1. Bi2In2S5O (P1), -0.75% biaxial strain in the (010) plane: r2SCAN longest O bond length in the first coordination shell 2.304 Å, strain along the (010) plane normal 0.955 %
2. GaTaO4 (Cmmm), +1% uniaxial strain along [010]: HSE06 longest O bond length in the first coordination shell 2.087 Å, average strain perpendicular to the loading direction -0.147 %
3. ZnTiO3 (zinc metatitanate) (Cmc21), uniaxial strain ε = -1.5% along [010]: r2SCAN longest O bond length in the first coordination shell 2.131 Å, average strain perpendicular to the loading direction 0.369 %
4. dehydroxylated pyrophyllite (Al2Si4O11) (P-1): r²SCAN+D3(BJ) longest O bond length in the first coordination shell 1.933 Å
5. Mg2V2O7 (magnesium pyrovanadate) (P-1), biaxially strained by -2% in the (010) plane: r2SCAN longest O bond length in the first coordination shell 1.812 Å, strain along the (010) plane normal 1.527 %
6. ZrGeO4 (zirconium germanate) (Cmmm), biaxially strained by -2.25% in the (010) plane: r2SCAN longest O bond length in the first coordination shell 2.123 Å, strain along the (010) plane normal 0.487 %
7. GaO (gallium monoxide) (Imm2), uniaxial strain ε = +0.5% along [010]: r2SCAN longest O bond length in the first coordination shell 1.897 Å, average strain perpendicular to the loading direction -0.108 %
8. moganite (silica), biaxially strained by +3% in the (100) plane: r2SCAN longest O bond length in the first coordination shell 1.619 Å, strain along the (100) plane normal -0.174 %
9. N2O (nitrous oxide) (Pnma): HSE06+D3 longest O bond length in the first coordination shell 1.187 Å
10. Sr2Ta2O7 (strontium pyrotantalate) (Cmcm): r2SCAN longest O bond length in the first coordination shell 2.154 Å
11. ordered W0.5Mo0.5O2 (Cmmm), uniaxial strain ε = -2.25% along [001]: r2SCAN longest O bond length in the first coordination shell 2.041 Å, average strain perpendicular to the loading direction 0.462 %
12. Ag2CO3 (silver carbonate) (P21/m), P = 8 GPa: r2SCAN longest O bond length in the first coordination shell 1.300 Å, relative volume variation -10.44 %
13. NiSbO2 (C2221), uniaxial strain ε = +2% along [100]: r2SCAN longest O bond length in the first coordination shell 2.280 Å, average strain perpendicular to the loading direction -0.697 %
14. CuSiO3 (Pmma), +1% biaxial strain in the (001) plane: r²SCAN+D3(BJ) (remark: not the ground state) longest O bond length in the first coordination shell 1.666 Å, strain along the (001) plane normal -1.346 %
15. β-gallium oxide, biaxially strained by -2% in the (001) plane: r2SCAN longest O bond length in the first coordination shell 2.046 Å, strain along the (001) plane normal 1.373 %
16. ordered Mg0.75Zn0.25O (C2/m), biaxially strained by -0.8% in the (010) plane: r2SCAN longest O bond length in the first coordination shell 2.134 Å, strain along the (010) plane normal 0.426 %
17. Cs2KNaOI2 (Immm): r2SCAN longest O bond length in the first coordination shell 2.422 Å
18. Bi4O7 (P-1), biaxially strained by -2% in the (001) plane: r2SCAN longest O bond length in the first coordination shell 2.629 Å
19. Li2PtO3 (lithium platinate) (C2/m), P = 15 GPa: r2SCAN longest O bond length in the first coordination shell 2.064 Å, relative volume variation -9.735 %
20. HfSnO4 (Cmmm), biaxially strained by +1% in the (001) plane: r2SCAN longest O bond length in the first coordination shell 2.101 Å, strain along the (001) plane normal -0.624 %
21. K2Li2PtO4 (C2/m), uniaxial strain ε = -0.5% along [001]: HSE06 longest O bond length in the first coordination shell 2.066 Å, average strain perpendicular to the loading direction 0.123 %
22. Rh2O3(II)-type indium oxide, uniaxial strain ε = +1.5% along [010]: r2SCAN longest O bond length in the first coordination shell 2.283 Å, average strain perpendicular to the loading direction -0.464 %
23. Fr2CuAgO4 (Amm2), uniaxial strain ε = +2% along [100]: HSE06 longest O bond length in the first coordination shell 1.994 Å, average strain perpendicular to the loading direction -0.455 %
24. wolframite-type MgMoO4 (P2/c), -3.6% biaxial strain in the (001) plane: r2SCAN longest O bond length in the first coordination shell 2.137 Å, strain along the (001) plane normal 2.650 %